According to r2SCAN meta-GGA, Nb3Ru (#123) has a R at λ = 450 nm of 62 %, a R at λ = 550 nm of 71 %, a R at λ = 633 nm of 70 % and a R at λ = 650 nm of 70 %.

According to r²SCAN+rVV10, Na2In2Se3S (C2) has an occupation n_5s per In atom of 1.0, an In 5s-band center vs. VBM (occupied states) of -5.71 eV, an occupation n_5p per In atom of 1.6, an occupation n_4p per Se atom of 4.8, a Se 4p-band center vs. VBM (occupied states) of -1.48 eV and an occupation n_3p per S atom of 4.9.